Formula	Case	Functional	Remark	Activation barrier relative to the adsorbed reactants [eV]	E(TS) − E(separated reactants) [eV]	Reverse barrier height [eV]	Overall activation energy (maximum energy increase from any state to any subsequent state) [eV]
Ge(110), with one F on each top Ge atom	etch step (*Ge)(*GeF)2GeF + HCl(g) → (*Ge)(*GeF)GeClF + *GeHF (HCl breaking the Ge-Ge chain bond), 1.36 nm² cell	HSE06-D3(BJ)//r2SCAN+rVV10 with a ωB97M-V cluster correction	r2SCAN+rVV10 missed its lab check on barriers	2.19	1.89	1.41	2.19